Simulation summary

With GFN1-xTB (tight binding), we obtain for Pb4SSe2Te (P4/mmm, tetragonal) (+1% biaxial strain parallel to (001), zero out-of-plane strain) a strain energy per atom of 4.671 meV/atom and a mean in-plane stress (negative in compression) of 2.811 GPa. With DFT (PBEsol), we obtain for KRb3Li2Bi2 (Pm) a polycrystalline transverse sound velocity of 1.333 km/s and a Θ_D (elastic) of 130.1 K. Calculations on Hf2N2S (Immm, orthorhombic) with DSH yield a calculated E_gap of 3.43 eV. Calculations on CdHgZn2Te2Se2 (P2) with Stillinger-Weber (force field) yield a volume per atom of 28.1 Å^3/atom. With DFT (r2SCAN), we obtain for VFeSb (P63/mmc, hexagonal) (remark: doubtful: the cells may be in different spin or electronic states, so their differences needn't come from the stated change) a net magnetization of 0.79 μB/atom. Calculations on YHfIr2 (P4/mmm, tetragonal) with DFT (r2SCAN) yield an average DOS within approximately ±0.4 eV of the Fermi level of 0.606 states/eV per atom. With r2SCAN+SOC, we obtain for Rb2NaHgF6 (Fm-3m, cubic) (remark: doubtful: the average over energy may be far from the value at the Fermi level itself, and can even change the other way) an average DOS within approximately ±0.2 eV of the Fermi level of 0.853 states/eV per atom. Calculations on TiMoAl (P63/mmc, hexagonal) with DFT (LDA) yield a formation energy per atom of -0.28 eV/atom.